Simulation summary

When a (100)-oriented tetragonal Hf₃Ge₂ surface [P4/mbm] (3.5 Å film) is calculated with r²SCAN, the work function Φ is 3.94 eV. When a (100)-oriented orthorhombic SnSiO₄ surface [Pmn2₁] (4.4 Å film) is calculated with PBE+D3(BJ), the electron affinity is 6.63 eV. When orthorhombic CaZn₂Cu₃ [Cmmm] is calculated with vdW-DF-cx (remark: doubtful), the CaZn₅–CaCu₅ mixing energy (P6/mmm endmembers as reference) is -31.59 meV atom⁻¹. We ran LDA on a (11-20) film of Ni2AsI (about 8 Å thick (on the ordered crystal's own axes)) and found that its work function Φ is 4.90 eV. When the (110) surface of Mn3Si [Fm-3m] (7.9 Å film) is calculated with PBEsol (remark: doubtful: the run may have ended in a false, metastable or unconverged electronic or spin state), the work function Φ is 4.82 eV. When tetragonal GdNiSi [P4/nmm] is calculated with PET-OMat-S (machine-learned potential), the elastic constant C44 is 48.64 GPa, the Voigt-Reuss-Hill Poisson ratio ν_VRH is 0.277, the longitudinal acoustic velocity (polycrystalline average) is 4.440 km/s, the polycrystalline shear wave velocity is 2.467 km/s and the Debye temperature (elastic) is 311.6 K. When a V_Hf⁰ center in tetragonal HZO (HfZrO₄) [P4̄m2] (24-atom cell) is calculated with PBE, the mean outward displacement of first-shell atoms from the defect site is 0.113 angstrom and the max. displacement of host atoms is 0.204 angstrom. When Pb4SOSeTe [P2/m] is calculated with MACE-MPA-0 (machine-learned potential), the Debye temperature (elastic) is 151.7 K. We ran PBE+D3 on a (100)-oriented orthorhombic Ag₃Sn surface (4.8 Å film) (remark: doubtful: the k-mesh, or the interpolation on it, may be too coarse) and found that its density of states within about 0.2 eV of the Fermi energy is 0.472 states/eV per atom. When an atomically thin sheet of tetragonal PbZnO₂ [P4mm] (1 layer) is calculated with LDA, the electron band mass is 0.38 m_e. We ran HSE06@PBE on a (101̄0)-oriented 6H-zinc sulfide surface [P6₃mc] (7.5 Å film) and found that its calculated energy band gap is 2.19 eV. When bulk ZnS (6H, P63mc) is measured, the band gap is 3.84 eV. When a (112̄0)-oriented rhombohedral Na₂TaNbO₆ surface [R3̄] (8.3 Å film) is calculated with PBE, the surface formation energy is 1.01 J m-2. When the (100) surface of WRuO4 [Cmmm] (10.1 Å film) is calculated with PBEsol, the density of states within about 0.2 eV of the Fermi energy is 0.621 states/eV per atom. We ran r²SCAN on a (111)-oriented antifluorite potassium telluride surface (9.5 Å film) and found that its IP is 3.64 eV. When a neutral Te-on-Mo antisite in MoVS2Te2 [P3m1] (24-atom cell, from the pure elements) is calculated with PBE+D3(BJ), the E_form is 4.21 eV. We ran r²SCAN on the (110) surface of 3C-SiC [F-43m] (9.3 Å film, hydrogen-capped) and found that its IP is 5.31 eV. We ran r²SCAN on a neutral Ta vacancy (4-fold site) in Ta8C5 [R-3m] (26-atom cell) and found that its density of states within about 0.4 eV of the Fermi energy is 0.411 states/eV per atom. When a Co_Fe center in rhombohedral bismuth ferrite (1 in 6) is calculated with PBE (remark: doubtful), the ΔE_sub is 1.24 eV. We ran LDA on D022 ZrAl3 [I4/mmm] and found that its density of states within about 0.2 eV of the Fermi energy is 0.331 states/eV per atom and its mean Fermi speed is 6.049 10⁵ m/s. When a (112̄0)-oriented trigonal CdZnTe₂ surface [P3m1] (6.8 Å film) is calculated with PBE, the average nearest-neighbor distance is 2.695 angstrom, the distance between the top and bottom atomic planes of the slab is 5.096 angstrom and the smallest interatomic separation is 2.603 angstrom. When rhombohedral In₂NAs [R3m] is calculated with PBE, the density of states within about 0.4 eV of the Fermi energy is 0.176 states/eV per atom. We ran PBE on monoclinic IrPt₃GeSi₃ [Pm] and found that its E_f is -0.64 eV/atom. When an As_Se center in trigonal Zn₂SSe [P3m1] (under +3% of biaxial strain in the (0001) plane, 16.7% As) is calculated with PBEsol, the lattice parameter a is 3.997 angstrom, the c lattice constant is 6.285 angstrom, the ⟨d⟩ from the doped site to its 4 NNs is 2.412 angstrom and the relative variation of the volume per atom is 0.311 %. When an atomically thin sheet of rhombohedral Sb₂SeTe₂ [R3m] (1 layer) is calculated with r2SCAN+D4 (remark: doubtful), the electron affinity is 4.59 eV.